First-principles data

formula	space group	case	functional	remark	result
Au2InSb	P4/mmm, No. 123	-	DFT (r2SCAN)	-	formation enthalpy -0.13 eV atom⁻¹
Sc5SiSe4	-	(100) film, about 9 Å thick ({310} on the underlying cubic axes), with Te for the outermost Se	WC	-	vacuum work function 3.23 eV
NbMoN	P4/nmm	neutral Mo vacancy, 24-atom cell, from the pure elements	LAK	doubtful: it includes the strain energy of another functional's geometry	E_form 2.75 eV
Cu4AgNi3	Pmm2, No. 25	-	EAM (force field)	-	G_VRH 37.34 GPa; polycrystalline Young's modulus (Hill) 101.3 GPa; polycrystalline Poisson's ratio ν (Hill average) 0.356; polycrystalline longitudinal elastic wave velocity vl 4.297 km/s; vt (polycrystal) 2.033 km/s; ΘD (elastic) 294.5 K
FeZrSb	P63mc, No. 186	-	r2SCAN+rVV10	-	magnetic moment 0.51 Bohr magnetons per atom
AlGaInP3	Cmc21, No. 36	-	DFT (PBEsol)	-	formation enthalpy -0.38 eV atom⁻¹
CrW	Pm-3m, No. 221	(110)-oriented surface, 4.2 Å film	HSE12	-	N(E) within ~0.2 eV of EF 0.726 states/eV per atom
MoHfN	P4/nmm, No. 129	(110)-oriented surface, 9.0 Å film	r2SCAN+rVV10+SOC	-	vacuum work function 3.75 eV
AlCu4Ni2	R3m, No. 160	-	DFT (r2SCAN)	doubtful	near-EF spin polarization -32.05 %
Al3AuY4	P4/mmm, No. 123	-	mBEEF	-	N(E) within ~0.4 eV of EF 0.488 states/eV per atom
NaScIn2Cl6	R3	Hg substituting for In (site 2 of 2), 1 in 8	r2SCAN+rVV10	doubtful	substitutional energy 1.69 eV
Cu4Pd5W	P4/mmm, No. 123	(101)-oriented surface, 11.0 Å film	DFT (PBEsol)	-	vacuum work function 4.78 eV
ordered InSe0.75S0.25	Pm, No. 6	sheet, 2 layers	HSE06+D3	-	average nearest-neighbor distance 2.595 Å; separation of the outermost nuclei along the surface normal 13.87 Å; avg. interlayer spacing 8.527 Å
BiSrAsS6	P312, No. 149	-	DFT (PBEsol)	-	formation enthalpy -0.30 eV atom⁻¹
Ni4HfSi2	P42/mnm, No. 136	-	r2SCAN+SOC	-	N(E) within ~0.4 eV of EF 0.716 states/eV per atom
CoV15	Cmmm, No. 65	neutral vanadium-site vacancy (v_V) (site 2 of 7), 32-atom cell, Co-rich	hybrid DFT (HSE06)	doubtful: it includes the strain energy of another functional's geometry	E_form 3.06 eV
Ta2N	P-31m, No. 162	(11-20)-oriented surface, 5.3 Å film	r2SCAN+SOC	doubtful: it includes the strain energy of another functional's geometry	surface formation energy 3.34 J m⁻²
InZr3C	Pm-3m, No. 221	-	DFT (r2SCAN)	-	a-axis length 4.567 Å
Ga5AlP3Sb3	Pmm2	neutral Ga-on-Sb antisite (site 3 of 3), 24-atom cell	hybrid DFT (HSE06)	-	calculated gap between the highest occupied and lowest unoccupied levels 0.000 eV
CoRu5	R32, No. 155	neutral cobalt-site vacancy (VCo), 24-atom cell	DFT-LDA	-	N(E) within ~0.4 eV of EF 1.016 states/eV per atom
BaO4	C2/c	-	mBEEF	doubtful: it includes the strain energy of another functional's geometry	formation enthalpy -1.19 eV atom⁻¹
BaSb	P-62m, No. 189	-	DFT (PBEsol)	-	calculated gap between the highest occupied and lowest unoccupied levels 0.142 eV
ZnAgPd2	Fm-3m, No. 225	neutral palladium-on-silver antisite defect (PdAg), 32-atom cell	DFT (r2SCAN)	-	N(E) within ~0.4 eV of EF 0.235 states/eV per atom
As8Te3	C2/m, No. 12	neutral arsenic-site vacancy (VAs) (site 4 of 4), 33-atom cell, Te-rich	r2SCAN+D3(BJ)	-	E_form 1.69 eV
AlGa2Ca5	Fmmm, No. 69	indium at the gallium position (InGa), 1 in 8	SCAN+rVV10	-	N(E) within ~0.4 eV of EF 0.775 states/eV per atom
Cu4Pd5V	P4/mmm, No. 123	-	DFT (PBEsol)	-	V/N 13.2 Å^3/atom
RuMo2NbN4	P3m1, No. 156	neutral ruthenium-site vacancy (VRu), 32-atom cell	hybrid DFT (HSE06)	-	N(E) within ~0.4 eV of EF 0.281 states/eV per atom
AlZnCa4	P4/mmm, No. 123	-	DFT (PBEsol)	-	bulk modulus 27 GPa
UPdSb2	P4/nmm	neutral U-on-Pd antisite, 32-atom cell, from the pure elements	PET-OMat-S (machine-learned potential)	-	E_form 1.94 eV
Mo2Y2Ge2C	-	(100) film, about 9 Å thick (on the ordered crystal's own axes), with Cr for the outermost Mo	hybrid DFT (HSE06)	-	calculated bandgap 0.00 eV
Ir3Hf2Mg	P4/mmm, No. 123	(101)-oriented surface, 6.0 Å film	HSEsol	doubtful: it includes the strain energy of another functional's geometry	surface formation energy 2.55 J m⁻²
PtBa2LiO6	Fm-3m, No. 225	neutral barium-site vacancy (VBa), 40-atom cell	DFT (r2SCAN)	-	mean outward NN displacement Δr around the defect 0.048 Å; maximum atomic displacement in the host lattice 0.120 Å